Calculated properties

We ran HSE06 on La on Mo's site in 2H-MoTe2 (space group P63/mmc) and found that its shortest La–Te bond length, q = 0 is 3.01 Å, its off-centre displacement of the La atom at charge 0 is 0.02 Å, its shortest La–Te bond length, q = -1 is 3.02 Å, its off-centre displacement of the La atom at charge -1 is 0.04 Å, its shortest La–Te bond length, q = -2 is 3.00 Å and its off-centre displacement of the La atom at charge -2 is 0.01 Å.